Relaxed structures from a DFT study of B on Si's site next to La on Hf's site in HfSiO4 (I41/amd)

They can include metastable forms and reference structures, such as a clean host or a free molecule. Learned potentials proposed many of the starting structures, and made any amorphous part.

A periodic cell (BHf29LaO120Si29), relaxed in HSE06:
180
Lattice="9.8859 3.2953 8.9375 3.2953 -9.8859 -8.9375 -3.2953 9.8859 -8.9375" pbc="T T T"
O 0.01 1.202 -15.983
Si 0.017 -0.004 -14.9
O 1.217 -3.32 -14.479
O 1.217 -0.016 -13.805
Hf 3.301 -0.032 -13.392
Si -0.074 3.287 -13.403
O 3.297 -2.104 -12.994
O 3.333 2.009 -12.81
O -0.022 2.077 -12.317
O -0.023 4.501 -12.327
Si 3.292 -3.307 -11.913
Hf 0.014 -0.009 -11.921
Si 3.303 3.291 -11.832
O 2.079 -0.047 -11.478
O 4.525 -0.05 -11.487
O -2.087 6.601 -11.513
O 2.081 -3.292 -10.838
O 4.506 -3.304 -10.842
O 2.066 3.29 -10.787
O 4.502 3.294 -10.745
Si 3.284 -6.6 -10.431
Si 3.307 -0.014 -10.423
Hf -0.007 3.287 -10.423
Hf 6.58 3.302 -10.384
O 6.616 -1.199 -10.014
O -0.012 1.201 -9.992
O 6.6 1.22 -10.015
O -0.004 5.363 -10.024
O 3.267 -7.816 -9.364
O 3.265 -5.375 -9.372
O 3.312 -1.219 -9.336
O 3.303 1.201 -9.347
O 3.297 5.384 -9.344
Hf 3.298 -3.304 -8.937
Si 0.013 -0.01 -8.922
Si 6.616 0.013 -8.941
Hf 3.289 3.297 -8.912
Si -0.002 6.567 -8.942
O 1.214 -3.286 -8.52
O 5.381 -3.251 -8.535
O 1.202 3.28 -8.505
O 5.377 3.302 -8.485
O 7.812 3.301 -8.508
O 5.337 -6.59 -8.001
O 1.239 -0.01 -7.857
O 5.398 0.036 -7.873
O 7.827 0.038 -7.867
O -1.218 6.538 -7.872
O 1.213 6.546 -7.872
Hf 3.295 -6.595 -7.454
Si 6.591 -3.187 -7.456
Hf 3.348 -0.005 -7.469
Si -0.015 3.268 -7.447
Si 6.6 3.315 -7.436
Hf 3.285 6.598 -7.444
O 3.293 -4.502 -7.043
O 3.307 -2.077 -7.024
O 3.289 2.075 -7.027
O 9.912 2.074 -7.032
O 3.285 4.51 -7.027
O 6.599 -1.962 -6.406
O -0.011 2.045 -6.378
O 6.605 2.108 -6.359
O -0.018 4.466 -6.359
O 6.59 4.527 -6.366
O -0.002 8.546 -6.413
O 6.59 -4.329 -6.333
Si 3.299 -3.298 -5.957
Hf 0.135 -0.01 -5.955
Hf 6.616 0.042 -5.951
Si 3.289 3.294 -5.959
Hf -0.003 6.542 -5.957
Hf 6.563 6.603 -5.964
La 6.667 -6.594 -5.927
O 4.378 -6.601 -5.578
O 4.528 0.008 -5.553
O 4.49 6.611 -5.552
O 2.114 -0.011 -5.547
O 8.686 0.006 -5.54
O 2.073 6.592 -5.547
O 8.585 6.59 -5.515
O 2.077 -3.292 -4.89
O 4.502 -3.292 -4.869
O 8.678 -3.328 -4.878
O 2.071 3.281 -4.888
O 4.503 3.301 -4.89
O 8.684 3.298 -4.897
O 2.092 9.923 -4.88
Hf 6.589 -3.27 -4.452
Si 3.335 -0.004 -4.466
Si 9.895 -0.016 -4.462
Hf -0.014 3.287 -4.465
Hf 6.598 3.313 -4.486
Si 3.283 6.613 -4.472
O 6.597 -1.196 -4.057
O -0.042 1.184 -4.09
O 6.562 5.384 -4.051
O 6.601 1.23 -4.045
O -0.007 5.356 -4.042
O 6.554 7.816 -4.05
O 6.63 -5.313 -3.873
O 3.308 -1.216 -3.396
O 9.896 -1.235 -3.396
O 3.306 1.214 -3.412
O 9.89 1.198 -3.386
O 3.286 5.393 -3.41
O 3.294 7.828 -3.399
O 9.878 -5.443 -3.334
Hf 3.298 -3.307 -2.977
Hf 9.879 -3.328 -2.984
Si 6.599 0.009 -2.979
Hf 3.291 3.304 -3.001
Si 6.576 6.598 -2.982
Hf 3.296 9.928 -2.986
O 11.962 -3.317 -2.58
O 1.202 3.273 -2.574
O 5.382 3.3 -2.589
O 7.82 3.302 -2.613
O 5.379 9.907 -2.572
O 5.372 -3.259 -2.546
O 7.814 -3.246 -2.544
O 1.216 0 -1.935
O 5.384 0.007 -1.906
O 7.809 -0.013 -1.903
O 5.371 6.592 -1.901
O 7.793 6.608 -1.912
Si 6.612 3.298 -1.551
Si 6.592 -3.289 -1.482
Hf 3.297 -0.008 -1.499
Hf 9.89 -0.012 -1.49
Hf 3.29 6.608 -1.499
Si 6.591 9.895 -1.493
O 9.882 -4.497 -1.064
O 3.286 -2.099 -1.074
O 9.898 -2.077 -1.076
O 3.307 2.075 -1.126
O 9.865 2.075 -1.056
O 3.303 4.518 -1.127
O 6.657 2.084 -0.475
O 6.656 4.511 -0.474
O 6.585 -2.081 -0.397
O 6.585 8.678 -0.421
O 6.604 11.1 -0.414
Si 3.297 3.297 -0.063
Si 9.885 -3.282 0.004
Hf 0.006 -0.002 -0.002
Hf 6.592 -0.017 -0.01
Hf 6.582 6.612 -0.016
O 2.09 -0.038 0.391
O 4.51 -0.037 0.398
O 8.671 -0.004 0.415
O 4.507 6.621 0.403
O 8.662 6.579 0.413
O 4.601 3.296 0.911
O 8.664 -3.278 1.073
O 11.092 -3.284 1.082
O 8.708 3.288 1.145
Hf 6.625 3.298 1.316
Si 3.297 -0.114 1.476
Si 9.885 0.007 1.486
Hf 6.601 9.88 1.495
O 6.582 -1.188 1.911
O 6.594 1.241 1.862
O 6.588 5.353 1.862
O 6.581 7.781 1.905
O 9.874 -1.195 2.571
O 3.3 1.027 2.601
O 9.887 1.229 2.557
Si 6.589 0.043 2.968
Si 6.583 6.551 2.967
O 5.987 3.298 3.44
O 7.471 3.303 3.591
O 7.803 0.054 4.044
O 7.797 6.539 4.042
Hf 9.882 -0.008 4.467
O 9.85 2.097 4.848
B 6.666 3.3 4.841
O 6.582 2.156 5.599
Si 9.867 3.289 5.958
O 8.677 3.285 7.048

A periodic cell (BHf29LaO120Si29, charge -1, net moment 1 μB), relaxed in HSE06:
180
Lattice="9.8859 3.2953 8.9375 3.2953 -9.8859 -8.9375 -3.2953 9.8859 -8.9375" pbc="T T T"
O 0.006 1.202 -15.977
Si 0.012 -0.005 -14.895
O 1.21 -3.319 -14.479
O 1.211 -0.021 -13.801
Hf 3.297 -0.025 -13.387
Si -0.073 3.286 -13.4
O 3.292 -2.102 -12.991
O 3.301 2.007 -12.805
O -0.025 2.075 -12.314
O -0.021 4.5 -12.323
Si 3.291 -3.306 -11.912
Hf 0.004 -0.014 -11.912
Si 3.291 3.296 -11.837
O 2.07 -0.052 -11.473
O 4.517 -0.039 -11.486
O -2.082 6.581 -11.502
O 2.08 -3.292 -10.837
O 4.504 -3.298 -10.841
O 2.063 3.293 -10.781
O 4.5 3.296 -10.765
Hf 6.594 3.303 -10.486
Si 3.289 -6.594 -10.429
Si 3.299 -0.011 -10.419
Hf -0.006 3.285 -10.417
O 6.607 -1.187 -10.011
O -0.02 1.198 -9.99
O 6.591 1.234 -10.036
O 0 5.364 -10.02
O 3.276 -7.811 -9.362
O 3.263 -5.371 -9.368
O 3.301 -1.217 -9.333
O 3.286 1.205 -9.345
O 3.295 5.387 -9.348
Hf 3.296 -3.299 -8.934
Si 6.598 0.032 -8.948
Hf 3.302 3.298 -8.916
Si -0.004 6.568 -8.938
O 1.214 -3.288 -8.519
O 5.378 -3.243 -8.537
O 1.207 3.28 -8.501
O 5.374 3.305 -8.502
O 7.814 3.302 -8.525
O 5.339 -6.582 -8.002
O 1.211 -0.013 -7.851
O 5.38 0.054 -7.877
O 7.813 0.058 -7.875
O -1.221 6.539 -7.87
O 1.213 6.548 -7.87
Si 6.588 -3.178 -7.457
Hf 3.31 0 -7.453
Si 6.6 3.317 -7.459
Hf 3.303 -6.595 -7.45
Si -0.009 3.27 -7.441
Hf 3.287 6.6 -7.448
O 3.294 -4.501 -7.041
O 3.303 -2.079 -7.023
O 3.289 2.083 -7.024
O 9.905 2.074 -7.028
O 3.291 4.516 -7.027
O 6.594 -1.948 -6.413
O -0.008 2.056 -6.367
O 6.603 2.115 -6.368
O -0.01 4.474 -6.359
O 6.592 4.524 -6.374
O 0 8.544 -6.41
O 6.58 -4.316 -6.332
Si 3.299 -3.298 -5.954
Hf 6.598 0.053 -5.957
Si 3.292 3.301 -5.957
Hf -0.005 6.543 -5.952
Hf 6.565 6.597 -5.969
La 6.697 -6.588 -5.92
Hf 0.034 -0.011 -5.931
O 4.375 -6.601 -5.576
O 4.492 6.614 -5.554
O 2.093 -0.008 -5.548
O 4.513 0.012 -5.549
O 8.677 0.007 -5.542
O 2.074 6.594 -5.545
O 8.583 6.589 -5.512
O 2.081 -3.304 -4.884
O 4.502 -3.283 -4.866
O 8.676 -3.312 -4.883
O 2.079 3.298 -4.883
O 4.507 3.305 -4.887
O 8.679 3.299 -4.89
O 2.088 9.909 -4.881
Hf 6.589 -3.268 -4.452
Si 3.306 0 -4.469
Si 9.886 -0.023 -4.463
Hf -0.006 3.281 -4.46
Hf 6.597 3.315 -4.481
Si 3.286 6.622 -4.47
O 6.591 -1.192 -4.058
O 6.562 5.384 -4.051
O 0.045 1.205 -4.047
O 6.595 1.233 -4.046
O -0.005 5.359 -4.041
O 6.558 7.814 -4.049
O 6.6 -5.302 -3.868
O 9.916 -5.447 -3.406
O 3.299 -1.211 -3.391
O 9.891 -1.24 -3.396
O 3.3 1.217 -3.408
O 9.883 1.194 -3.387
O 3.292 5.401 -3.409
O 3.294 7.836 -3.397
Hf 9.885 -3.369 -3.003
Hf 3.298 -3.303 -2.974
Si 0.021 -0.007 -2.97
Si 6.595 0.012 -2.979
Hf 3.296 3.309 -2.995
Si 6.577 6.599 -2.981
Hf 3.296 9.971 -3.001
O 11.97 -3.316 -2.579
O 1.212 3.296 -2.563
O 5.383 3.303 -2.576
O 7.811 3.301 -2.595
O 5.381 9.907 -2.571
O 5.37 -3.247 -2.543
O 7.815 -3.25 -2.549
O 1.234 0.001 -1.9
O 5.384 0.01 -1.905
O 7.807 -0.01 -1.905
O 5.371 6.594 -1.901
O 7.794 6.606 -1.91
Si 6.595 -3.284 -1.484
Hf 3.301 -0.003 -1.491
Hf 9.887 -0.024 -1.493
Si 6.606 3.299 -1.517
Hf 3.291 6.625 -1.502
Si 6.59 9.89 -1.491
O 9.885 -4.508 -1.088
O 3.287 -2.097 -1.069
O 9.902 -2.085 -1.076
O 3.309 2.082 -1.122
O 9.855 2.07 -1.056
O 3.305 4.529 -1.124
O 6.645 2.079 -0.452
O 6.646 4.518 -0.451
O 6.59 -2.077 -0.398
O 6.578 8.675 -0.417
O 6.606 11.097 -0.413
Si 3.302 3.307 -0.06
Si 9.889 -3.297 -0.008
Hf 0.001 -0.001 -0.001
Hf 6.595 -0.002 -0.004
Si 9.879 3.28 0.019
Hf 6.584 6.599 -0.009
O 2.091 -0.037 0.404
O 4.511 -0.035 0.407
O 8.674 -0.013 0.415
O 4.506 6.629 0.405
O 8.667 6.585 0.416
O 4.606 3.302 0.908
O 8.668 -3.294 1.063
O 11.096 -3.3 1.074
O 8.676 3.287 1.132
Hf 6.606 3.299 1.422
Si 3.297 -0.112 1.484
Si 9.886 0.002 1.489
Hf 6.591 9.882 1.492
O 6.582 -1.197 1.912
O 6.607 1.223 1.871
O 6.602 5.372 1.871
O 6.578 7.793 1.907
O 9.88 -1.207 2.565
O 3.294 1.025 2.609
O 9.886 1.215 2.566
Si 6.591 0.031 2.974
Si 6.588 6.566 2.972
O 5.843 3.299 3.445
O 7.862 3.297 3.689
O 7.809 0.032 4.044
O 7.805 6.563 4.041
Hf 9.885 -0.004 4.47
B 6.727 3.299 4.629
O 9.934 2.077 4.89
O 6.618 2.161 5.53
O 8.703 3.285 7.042

A periodic cell (BHf29LaO120Si29, charge -2), relaxed in HSE06:
180
Lattice="9.8859 3.2953 8.9375 3.2953 -9.8859 -8.9375 -3.2953 9.8859 -8.9375" pbc="T T T"
O 0 1.204 -15.977
Si 0.006 -0.002 -14.894
O 1.207 -3.315 -14.481
O 1.203 -0.024 -13.8
Hf 3.29 -0.017 -13.386
Si -0.091 3.289 -13.401
O 3.289 -2.1 -12.992
O 3.263 2.002 -12.8
O -0.034 2.077 -12.315
O -0.026 4.502 -12.323
Si 3.29 -3.304 -11.914
Si 3.28 3.3 -11.848
O 2.067 -0.06 -11.471
O 4.515 -0.028 -11.489
O -2.079 6.575 -11.501
O 2.079 -3.29 -10.84
O 4.504 -3.298 -10.844
O 2.063 3.297 -10.777
O 4.505 3.299 -10.793
Hf 6.607 3.305 -10.571
Si 3.294 -6.591 -10.431
Si 3.298 -0.008 -10.42
Hf -0.005 3.284 -10.416
O 6.587 1.248 -10.06
O 6.601 -1.177 -10.013
O -0.012 1.198 -9.999
O 0.003 5.366 -10.022
O 3.274 -7.81 -9.367
O 3.257 -5.366 -9.373
O 3.293 5.387 -9.354
O 3.306 -1.216 -9.337
O 3.285 1.21 -9.35
Si 6.589 0.05 -8.96
Hf 3.295 -3.295 -8.938
Hf 3.312 3.298 -8.922
Si -0.005 6.569 -8.939
O 1.214 -3.289 -8.522
O 5.377 -3.239 -8.54
O 1.212 3.282 -8.501
O 5.369 3.309 -8.51
O 7.815 3.303 -8.533
O 5.332 -6.577 -8.026
O 1.223 -0.014 -7.87
O 5.373 0.073 -7.885
O 7.807 0.078 -7.888
O -1.222 6.54 -7.872
O 1.213 6.547 -7.873
Hf 3.307 -6.594 -7.457
Si 6.586 -3.166 -7.459
Si 6.597 3.319 -7.472
Hf 3.287 6.597 -7.457
Hf 3.289 0.004 -7.445
Si -0.004 3.272 -7.441
O 3.292 -4.5 -7.044
O 3.304 -2.079 -7.025
O 3.294 2.087 -7.023
O 9.9 2.077 -7.029
O 3.294 4.517 -7.027
O 6.591 -1.929 -6.426
O -0.001 2.067 -6.361
O 6.601 2.122 -6.371
O -0.003 4.481 -6.363
O 6.589 4.523 -6.379
O -0.004 8.536 -6.416
O 6.573 -4.296 -6.33
Si 3.298 -3.297 -5.956
Hf 6.59 0.064 -5.964
Si 3.297 3.303 -5.954
Hf -0.007 6.542 -5.951
Hf 6.559 6.591 -5.976
La 6.682 -6.584 -5.927
O 4.346 -6.6 -5.582
O 4.489 6.61 -5.557
O 2.088 -0.006 -5.548
O 4.511 0.016 -5.546
O 8.672 0.012 -5.547
O 2.072 6.591 -5.544
O 8.561 6.592 -5.507
O 2.081 -3.31 -4.886
O 4.499 -3.276 -4.866
O 8.675 -3.283 -4.881
O 2.086 3.306 -4.88
O 4.512 3.307 -4.881
O 8.673 3.302 -4.887
O 2.083 9.882 -4.879
Hf 6.588 -3.267 -4.452
Si 3.295 0.003 -4.472
Si 9.882 -0.021 -4.466
Hf 0.003 3.276 -4.462
Hf 6.596 3.317 -4.464
Si 3.284 6.622 -4.47
O 6.587 -1.189 -4.06
O 0.06 1.215 -4.033
O 6.594 1.235 -4.046
O -0.003 5.36 -4.042
O 6.556 5.384 -4.048
O 6.553 7.815 -4.05
O 6.562 -5.289 -3.863
O 9.962 -5.442 -3.476
O 3.297 -1.208 -3.39
O 9.89 -1.236 -3.398
O 3.302 1.22 -3.405
O 9.876 1.195 -3.391
O 3.295 5.401 -3.408
O 3.294 7.835 -3.397
Hf 9.892 -3.384 -3.019
Hf 3.297 -3.299 -2.975
Si 0.031 -0.007 -2.975
Si 6.594 0.013 -2.98
Hf 3.309 3.311 -2.982
Hf 9.881 3.282 -2.968
Si 6.576 6.601 -2.98
Hf 3.298 9.988 -3.016
O 7.816 -3.256 -2.552
O 11.976 -3.312 -2.583
O 1.221 3.305 -2.559
O 5.392 3.304 -2.555
O 7.807 3.301 -2.575
O 5.382 9.906 -2.573
O 5.368 -3.234 -2.541
O 1.238 0.003 -1.896
O 5.382 0.01 -1.905
O 7.808 -0.011 -1.91
O 5.371 6.598 -1.901
O 7.795 6.609 -1.912
Si 6.597 -3.279 -1.487
Hf 3.302 0.004 -1.489
Hf 9.883 -0.028 -1.497
Si 6.608 3.3 -1.469
Hf 3.294 6.63 -1.502
Si 6.59 9.886 -1.493
O 9.888 -4.518 -1.113
O 3.284 -2.095 -1.069
O 9.904 -2.092 -1.08
O 3.32 2.086 -1.116
O 9.861 2.067 -1.065
O 3.317 4.534 -1.12
O 6.594 -2.074 -0.401
O 6.649 2.066 -0.431
O 6.65 4.532 -0.429
O 6.576 8.674 -0.419
O 6.609 11.098 -0.418
Hf 13.176 -6.59 -0.004
Si 9.891 -3.311 -0.022
Hf 6.593 0.019 0
Si 3.329 3.312 -0.048
Si 9.883 3.278 0.015
Hf 6.584 6.579 -0.004
O 2.087 -0.036 0.405
O 4.508 -0.04 0.408
O 8.676 -0.019 0.413
O 4.503 6.641 0.404
O 8.673 6.59 0.417
O 4.621 3.306 0.922
O 8.669 -3.309 1.049
O 11.096 -3.313 1.062
O 8.684 3.286 1.112
Si 3.293 -0.115 1.485
Si 9.887 -0.003 1.487
Hf 6.585 9.887 1.484
Hf 6.635 3.299 1.621
O 6.579 -1.218 1.912
O 6.6 1.195 1.892
O 6.599 5.401 1.891
O 6.576 7.814 1.906
O 9.882 -1.218 2.556
O 3.285 1.015 2.614
O 9.889 1.202 2.569
Si 6.588 0.001 2.981
Hf 9.85 3.284 3.018
Si 6.588 6.597 2.977
O 5.658 3.302 3.487
O 7.88 3.294 3.526
O 7.811 -0.001 4.041
O 7.811 6.597 4.038
Hf 9.885 -0.001 4.468
B 6.718 3.298 4.463
O 9.949 2.067 4.903
O 6.662 2.158 5.46
O 8.715 3.283 7.039

A periodic cell (BHf29LaO120Si29), relaxed in DD-r2SCAN (26.9% exact exchange):
180
Lattice="9.8282 3.2761 8.9057 3.2761 -9.8282 -8.9057 -3.2761 9.8282 -8.9057" pbc="T T T"
O 0.009 1.197 -15.92
Si 0.014 -0.004 -14.844
O 1.208 -3.301 -14.422
O 1.208 -0.018 -13.757
Si -0.069 3.268 -13.353
Hf 3.278 -0.033 -13.342
O 3.275 -2.091 -12.943
O 3.313 1.995 -12.754
O -0.021 2.064 -12.275
O -0.023 4.477 -12.285
Si 3.27 -3.288 -11.869
Hf 0.012 -0.009 -11.878
Si 3.282 3.273 -11.785
O -2.076 6.563 -11.466
O 4.498 -0.051 -11.44
O 2.064 -0.048 -11.431
O 2.065 -3.272 -10.801
O 4.479 -3.283 -10.806
O 2.051 3.272 -10.748
O 4.477 3.275 -10.708
Si 3.263 -6.56 -10.392
Si 3.285 -0.014 -10.383
Hf -0.009 3.268 -10.384
Hf 6.54 3.284 -10.343
O 6.576 -1.193 -9.971
O -0.013 1.197 -9.951
O 6.558 1.215 -9.974
O -0.006 5.331 -9.983
O 3.247 -7.771 -9.332
O 3.246 -5.342 -9.34
O 3.289 -1.213 -9.304
O 3.28 1.197 -9.316
O 3.277 5.352 -9.313
Hf 3.276 -3.284 -8.902
Si 0.014 -0.01 -8.89
Si 6.574 0.015 -8.907
Hf 3.268 3.279 -8.877
Si -0.005 6.529 -8.907
O 1.205 -3.265 -8.483
O 5.345 -3.23 -8.5
O 1.194 3.261 -8.468
O 7.765 3.282 -8.471
O 5.342 3.283 -8.448
O 5.306 -6.55 -7.972
O 1.23 -0.009 -7.828
O 5.362 0.038 -7.846
O 7.779 0.041 -7.841
O -1.215 6.499 -7.845
O 1.206 6.507 -7.846
Hf 3.278 -6.556 -7.423
Si 6.548 -3.167 -7.428
Hf 3.323 -0.004 -7.438
Si -0.018 3.249 -7.418
Si 6.559 3.297 -7.407
Hf 3.265 6.561 -7.415
O 3.272 -4.476 -7.012
O 3.285 -2.063 -6.993
O 3.266 2.063 -6.996
O 9.852 2.06 -7.001
O 3.263 4.487 -6.996
O 6.559 -1.948 -6.386
O -0.017 2.032 -6.357
O -0.003 8.494 -6.393
O 6.542 -4.301 -6.311
O 6.563 2.096 -6.338
O -0.02 4.441 -6.338
O 6.55 4.504 -6.345
La 6.648 -6.555 -5.901
Si 3.277 -3.278 -5.933
Hf 0.119 -0.009 -5.93
Hf 6.572 0.044 -5.928
Si 3.267 3.276 -5.935
Hf -0.005 6.502 -5.934
Hf 6.525 6.566 -5.941
O 4.359 -6.562 -5.551
O 2.092 -0.011 -5.52
O 4.497 0.009 -5.527
O 8.63 0.007 -5.514
O 2.057 6.554 -5.522
O 4.464 6.574 -5.527
O 8.536 6.552 -5.49
O 2.06 -3.272 -4.874
O 4.474 -3.269 -4.852
O 8.622 -3.31 -4.863
O 2.054 3.263 -4.872
O 4.476 3.283 -4.874
O 8.629 3.28 -4.883
O 2.075 9.868 -4.865
Hf 6.557 3.295 -4.469
Si 3.263 6.575 -4.454
Hf 6.547 -3.249 -4.434
Si 3.309 -0.004 -4.449
Si 9.834 -0.016 -4.445
Hf -0.017 3.267 -4.446
O -0.048 1.179 -4.067
O 6.554 -1.189 -4.038
O 6.559 1.226 -4.024
O -0.01 5.323 -4.022
O 6.522 5.352 -4.031
O 6.514 7.773 -4.03
O 6.592 -5.278 -3.849
O 3.284 -1.21 -3.385
O 9.835 -1.229 -3.387
O 3.283 1.209 -3.403
O 9.829 1.192 -3.376
O 3.265 5.36 -3.4
O 3.273 7.785 -3.389
O 9.823 -5.408 -3.326
Hf 3.276 -3.287 -2.964
Hf 9.819 -3.307 -2.971
Si 6.557 0.01 -2.966
Hf 3.269 3.285 -2.988
Si 6.535 6.561 -2.97
Hf 3.274 9.87 -2.973
O 11.888 -3.296 -2.564
O 1.194 3.254 -2.559
O 5.346 3.282 -2.574
O 7.774 3.284 -2.6
O 5.343 9.849 -2.556
O 5.337 -3.237 -2.531
O 7.768 -3.223 -2.529
O 1.207 0 -1.93
O 5.348 0.008 -1.902
O 7.762 -0.014 -1.899
O 5.336 6.554 -1.897
O 7.747 6.572 -1.908
Si 6.552 -3.269 -1.474
Hf 3.274 -0.008 -1.492
Hf 9.829 -0.011 -1.483
Si 6.572 3.28 -1.545
Hf 3.268 6.57 -1.492
Si 6.55 9.838 -1.486
O 9.823 -4.472 -1.054
O 3.265 -2.084 -1.063
O 9.84 -2.062 -1.066
O 3.285 2.062 -1.118
O 3.28 4.495 -1.118
O 9.806 2.061 -1.047
O 6.62 2.07 -0.478
O 6.618 4.488 -0.476
O 6.544 -2.066 -0.396
O 6.543 8.626 -0.421
O 6.563 11.038 -0.415
Si 3.276 3.278 -0.063
Si 9.827 -3.262 0.007
Hf 0.004 -0.001 0.001
Hf 6.551 -0.015 -0.009
Hf 6.541 6.573 -0.014
O 2.074 -0.039 0.394
O 4.483 -0.034 0.403
O 8.616 -0.003 0.419
O 8.607 6.541 0.417
O 4.479 6.58 0.408
O 4.578 3.277 0.898
O 8.611 -3.258 1.067
O 11.029 -3.264 1.077
O 8.656 3.269 1.136
Hf 6.59 3.28 1.31
Si 3.274 -0.113 1.472
Si 9.824 0.007 1.483
Hf 6.559 9.823 1.492
O 6.54 -1.182 1.91
O 6.554 1.237 1.86
O 6.548 5.32 1.861
O 6.539 7.738 1.904
O 9.823 1.224 2.546
O 9.815 -1.189 2.56
O 3.272 1.02 2.591
Si 6.548 0.045 2.959
Si 6.542 6.513 2.958
O 5.971 3.28 3.426
O 7.447 3.284 3.581
O 7.756 0.054 4.028
O 7.75 6.502 4.026
Hf 9.821 -0.007 4.453
O 9.787 2.084 4.838
B 6.635 3.281 4.825
O 6.546 2.141 5.575
Si 9.806 3.27 5.94
O 8.622 3.266 7.023

A periodic cell (BHf29LaO120Si29, charge -1, net moment 1 μB), relaxed in DD-r2SCAN (26.9% exact exchange):
180
Lattice="9.8282 3.2761 8.9057 3.2761 -9.8282 -8.9057 -3.2761 9.8282 -8.9057" pbc="T T T"
O 0.007 1.195 -15.917
Si 0.013 -0.006 -14.842
O 1.206 -3.302 -14.423
O 1.205 -0.024 -13.755
Si -0.07 3.266 -13.353
Hf 3.277 -0.028 -13.34
O 3.273 -2.09 -12.943
O 3.283 1.991 -12.751
O -0.024 2.06 -12.274
O -0.02 4.475 -12.283
Si 3.272 -3.288 -11.87
Hf 0.005 -0.015 -11.871
Si 3.273 3.275 -11.793
O -2.067 6.542 -11.457
O 2.058 -0.055 -11.428
O 4.494 -0.043 -11.441
O 2.067 -3.273 -10.803
O 4.48 -3.28 -10.808
O 2.05 3.273 -10.745
O 4.476 3.276 -10.729
Si 3.27 -6.557 -10.392
Si 3.281 -0.013 -10.382
Hf -0.005 3.265 -10.38
Hf 6.557 3.284 -10.446
O 6.571 -1.183 -9.971
O -0.019 1.192 -9.951
O 6.553 1.228 -9.996
O 0.001 5.33 -9.981
O 3.256 -7.768 -9.333
O 3.244 -5.339 -9.339
O 3.284 -1.212 -9.303
O 3.268 1.198 -9.316
O 3.277 5.353 -9.319
Hf 3.278 -3.281 -8.903
Si 6.561 0.032 -8.916
Hf 3.283 3.278 -8.884
Si -0.003 6.528 -8.906
O 1.21 -3.269 -8.485
O 5.346 -3.224 -8.504
O 1.202 3.26 -8.467
O 5.342 3.286 -8.467
O 7.771 3.282 -8.492
O 5.307 -6.544 -7.979
O 5.349 0.054 -7.853
O 7.77 0.058 -7.851
O 1.21 -0.014 -7.828
O -1.214 6.499 -7.846
O 1.208 6.507 -7.846
Hf 3.285 -6.558 -7.422
Si 6.549 -3.159 -7.431
Hf 3.293 -0.001 -7.427
Si -0.009 3.249 -7.415
Si 6.562 3.297 -7.432
Hf 3.268 6.561 -7.422
O 3.276 -4.478 -7.012
O 3.285 -2.066 -6.993
O 3.271 2.068 -6.996
O 9.849 2.059 -7
O 3.272 4.49 -6.999
O 6.557 -1.935 -6.395
O 6.554 4.499 -6.356
O 0.001 8.49 -6.393
O 6.537 -4.289 -6.313
O -0.007 2.041 -6.349
O 6.565 2.102 -6.349
O -0.01 4.447 -6.341
La 6.667 -6.551 -5.898
Si 3.281 -3.279 -5.933
Hf 0.039 -0.012 -5.912
Hf 6.561 0.053 -5.936
Si 3.274 3.281 -5.936
Hf -0.004 6.501 -5.931
Hf 6.527 6.559 -5.948
O 4.352 -6.564 -5.553
O 2.082 -0.01 -5.525
O 4.49 0.011 -5.525
O 8.626 0.006 -5.519
O 2.061 6.555 -5.522
O 4.468 6.575 -5.53
O 8.532 6.55 -5.488
O 2.067 -3.285 -4.871
O 4.477 -3.263 -4.852
O 8.624 -3.294 -4.87
O 2.066 3.278 -4.87
O 4.484 3.285 -4.874
O 8.627 3.279 -4.878
O 2.074 9.851 -4.868
Si 3.289 -0.001 -4.453
Hf 6.559 3.296 -4.465
Si 3.267 6.583 -4.454
Hf 6.551 -3.247 -4.436
Si 9.83 -0.024 -4.447
Hf -0.005 3.259 -4.445
O 6.553 -1.186 -4.04
O 0.045 1.198 -4.03
O 6.558 1.228 -4.028
O -0.004 5.324 -4.023
O 6.523 5.35 -4.033
O 6.519 7.77 -4.031
O 6.562 -5.269 -3.846
O 9.857 -5.413 -3.396
O 3.28 -1.207 -3.383
O 9.835 -1.236 -3.389
O 3.282 1.211 -3.401
O 9.825 1.187 -3.379
O 3.273 5.367 -3.402
O 3.276 7.792 -3.39
Hf 3.279 -3.285 -2.964
Hf 9.828 -3.348 -2.991
Si 0.021 -0.008 -2.961
Si 6.558 0.012 -2.969
Hf 3.277 3.289 -2.985
Si 6.539 6.56 -2.971
Hf 3.277 9.91 -2.99
O 11.899 -3.298 -2.567
O 1.207 3.276 -2.55
O 5.351 3.283 -2.562
O 7.768 3.281 -2.584
O 5.349 9.849 -2.558
O 5.338 -3.226 -2.53
O 7.771 -3.228 -2.535
O 1.228 0 -1.898
O 5.351 0.009 -1.902
O 7.764 -0.011 -1.903
O 5.339 6.555 -1.898
O 7.751 6.567 -1.908
Si 6.557 -3.265 -1.479
Hf 3.283 -0.004 -1.486
Hf 9.83 -0.024 -1.487
Si 6.569 3.279 -1.513
Hf 3.272 6.585 -1.497
Si 6.552 9.831 -1.486
O 9.828 -4.484 -1.079
O 3.268 -2.084 -1.06
O 9.846 -2.072 -1.068
O 3.289 2.067 -1.116
O 3.285 4.504 -1.118
O 9.798 2.055 -1.049
O 6.611 2.065 -0.456
O 6.611 4.492 -0.454
O 6.552 -2.064 -0.4
O 6.54 8.622 -0.419
O 6.569 11.033 -0.416
Si 3.283 3.287 -0.062
Si 9.833 -3.278 -0.007
Hf 0.002 -0.002 -0.001
Hf 6.557 -0.003 -0.005
Si 9.825 3.26 0.019
Hf 6.546 6.559 -0.009
O 2.077 -0.039 0.405
O 4.487 -0.035 0.409
O 8.623 -0.014 0.417
O 8.616 6.546 0.418
O 4.481 6.588 0.407
O 4.583 3.282 0.895
O 8.616 -3.274 1.055
O 11.033 -3.281 1.067
O 8.629 3.266 1.125
Hf 6.572 3.279 1.416
Si 3.278 -0.114 1.478
Si 9.829 0.001 1.483
Hf 6.553 9.823 1.487
O 6.544 -1.193 1.91
O 6.569 1.217 1.867
O 6.565 5.339 1.867
O 6.54 7.748 1.904
O 9.823 -1.202 2.552
O 3.271 1.016 2.597
O 9.829 1.209 2.552
Si 6.553 0.031 2.963
Si 6.55 6.526 2.961
O 5.814 3.279 3.431
O 7.818 3.277 3.675
O 7.765 0.032 4.025
O 7.762 6.523 4.022
Hf 9.828 -0.004 4.454
B 6.687 3.279 4.615
O 9.877 2.062 4.875
O 6.578 2.145 5.507
O 8.651 3.264 7.012
